First-principles data

Compound, Symmetry, Functional, Remark, ΔH_mix relative to CdO (Fm-3m) and CdS (Fm-3m) [meV/atom]
Cd4SO3, Pm-3m, PBEsol, doubtful: the cell and its end members may not have kept one structure, 141.8
Cd4S3O, Pm-3m, RPBE, doubtful: the cell and its end members may not have kept one structure, 105.1